{"formula": "zinc blende Al0.75Sc0.25N with Si on 12.5% of the cation sites and compensating vacancies on 4.17% of the cation sites", "case": "stress-free, one quasi-random Al28Sc12Si6N48 cell", "xc": "LDA", "remark": "not checked against measurements", "energy referenced to the wurtzite polymorph [meV per formula unit]": 85.1}
{"formula": "gas-phase reaction W(OEt)5 → W(OH)(OEt)4 + C2H4", "xc": "PBE0-D3(BJ)", "remark": "not checked against measurements", "molar enthalpy of reaction, Δ_rH_m, at 298 K [kJ/mol]": 72.9, "reaction entropy at 298 K and 1 bar [J/(mol K)]": 158}